Simulation summary

An O atom (bonded to 1 In and 3 Zn; 2.73 Å from the defect) at an O vacancy holding one H (charge +1; as H on metal; the missing O was bonded to 1 In and 3 Zn; nearest metals Zn at 1.9 Å, Zn at 1.9 Å, Zn at 2.3 Å, In at 2.4 Å and Ga at 3.6 Å) in melt-quenched amorphous InGaZnO4 (quench rate 270 K/ps) was studied in HSE06 on r²SCAN geometries (remark: such values missed their lab check; a learned potential made the glass), where its quadrupole coupling C_Q of ¹⁷O equals 3.45 MHz.